Calculated properties

reduced-density amorphous InGaZnO4 (ρ = 5.24 g cm⁻³), 12 O atoms (those within 4 Å of the defect) at an O vacancy holding one H (charge -1; as H on metal; the missing O was bonded to 2 Ga and 1 Zn; nearest metals Ga at 1.8 Å, Ga at 1.9 Å, Zn at 2.4 Å, Zn at 3.1 Å and Zn at 3.3 Å) by DFT (r2SCAN) (remark: not checked against measurements; a learned potential made the glass; metals trap two of the electrons, and in HSE06 such forms are almost never as stable as charge +1; without the cell's charged background, about 0.2 eV higher per unit of positive charge) => average initial-state O 1s core-level binding energy shift relative to the same atoms in the defect-free structure 0.24 eV